Simulation summary

perovskite-structured SrTiO<sub>3</sub> ((110) film at -2% biaxial strain, space group Imm2, pseudocubic axes a ≤ b, single domain at 0 K and fixed strain) was studied in PBEsol (remark: the same calculation in r2SCAN+rVV10 missed its lab check; functionals disagree on whether it's polar; seems to include a switch that may be irreversible; the cell is polar, so this may be a frozen ferroelectric's response; r2SCAN+rVV10 missed a lab check of how strain shifts anatase's soft mode; omits the quantum motion that keeps real SrTiO3 non-polar), where its through-thickness polarization induced by a 1 MV/cm field (polarity with the stronger response) equals 35.27 μC/cm² and its energy density ∫E dP on charging to 1 MV/cm in the softer of the two out-of-plane directions equals 4.88 J/cm³.
Within r²SCAN+rVV10 with PBEsol's Born charges and ε∞, perovskite SrTiO3 with 1 La for Sr and 1 Al for Ti in 4 formula units (lowest arrangement found, (110) film at 0% biaxial strain, space group P1, pseudocubic axes a ≤ b, single domain at 0 K and fixed strain) (remark: this method missed its lab check; for one orientation of the dopants; the cell is polar, so this may be a frozen ferroelectric's response; its symmetry isn't settled; r2SCAN+rVV10 missed a lab check of how strain shifts anatase's soft mode; omits the quantum motion that keeps real SrTiO3 non-polar) is found to have a through-thickness polarization induced by a 1 MV/cm field (polarity with the stronger response) of 11.44 μC/cm² and an energy density ∫E dP on charging to 1 MV/cm in the softer of the two out-of-plane directions of 3.97 J/cm³.
rutile TiO2 with 1 Al for Ti and 1 interstitial H in 8 formula units (lowest arrangement found, (110) film clamped to the lattice of RuO2, space group P1, the ideal rutile cell's axes a ≤ b, single domain at 0 K and fixed strain) was studied in PBEsol (remark: the same calculation in r2SCAN+rVV10 missed its lab check; seems to include a switch that may be irreversible; the cell is polar, so this may be a frozen ferroelectric's response; r2SCAN+rVV10 missed a lab check of how strain shifts anatase's soft mode; undoped rutile TiO2 comes out much too soft), where its through-thickness polarization induced by a 1 MV/cm field (polarity with the stronger response) equals 17.54 μC/cm² and its energy density ∫E dP on charging to 1 MV/cm in the softer of the two out-of-plane directions equals 7.75 J/cm³.
Within LDA, Al-doped rutile TiO<sub>2</sub> with 2 Al replacing Ti and 1 O vacancy per 16 formula units (lowest arrangement found, (100) film at -1% biaxial strain, space group Cm, the ideal rutile cell's axes, single domain at 0 K and fixed strain) (remark: the same calculation in r2SCAN+rVV10 missed its lab check; the rutile cell can't hold a distortion that may lower it; r2SCAN+rVV10 missed a lab check of how strain shifts anatase's soft mode; undoped rutile TiO2 comes out much too soft) is found to have a through-thickness polarization induced by a 1 MV/cm field (polarity with the stronger response) of 6.37 μC/cm² and an energy density ∫E dP on charging to 1 MV/cm in the softer of the two out-of-plane directions of 3.12 J/cm³.